First-principles data

r2SCAN+rVV10 run on orthorhombic Cu2GeSe3 (Imm2, no. 44) finished: bulk modulus B0 = 71 GPa
DFT (r2SCAN) run on Ta2W2Re3Ni2 (I4/mmm) finished: bulk modulus B0 = 304 GPa
DFT (r2SCAN) run on Ta3Os (Pm-3n, no. 223) finished: bulk modulus B0 = 262 GPa
DFT (r2SCAN) run on CaPtHg2 (Cmcm, no. 63) finished: bulk modulus B0 = 75 GPa
DFT (r2SCAN) run on MgUHf2N4 (I4/mmm) finished: bulk modulus B0 = 220 GPa
DFT (r2SCAN) run on YRu2 (Fd-3m, no. 227) finished: bulk modulus B0 = 177 GPa
DFT (r2SCAN) run on LiPd (P-6m2) finished: bulk modulus B0 = 88 GPa
DFT-PBE run on HfZrPd (Fmmm, no. 69) finished: bulk modulus B0 = 128 GPa
DFT (r2SCAN) run on Li6Cd5Se6S2 (P-4m2) finished: bulk modulus B0 = 45 GPa
DFT (r2SCAN) run on CuPdO2 (Pmmm) finished: bulk modulus B0 = 174 GPa
r2SCAN+rVV10 run on TlBaSnSbTe5 (Cmc21, no. 36) finished: bulk modulus B0 = 27 GPa
DFT (r2SCAN) run on Li2ZrN2 (P-3m1) finished: bulk modulus B0 = 143 GPa